First-principles data

| Formula | Theory | Valence band step from InF₃ to TiS₃ [eV] | Conduction band step from InF₃ to TiS₃ [eV] |
|---|---|---|---|
| P21/m TiS3(001) on R-3c InF3(01-12) | r²SCAN+rVV10 with HSE06 band edges | 4.93 | -0.426 |